First-principles data

a (11-22) grain boundary in Ru by DFT (r2SCAN) → boundary energy 0.784 J/m², excess volume 0.133 Å, specific resistance 0.4025 fΩ m²
(11-23) grain boundary in Ru with B at interstitial sites 1 and 2 by PET-MAD (a learned potential) → segregation energy per defect -2.09 eV, boundary energy -0.799 J/m², excess volume 0.548 Å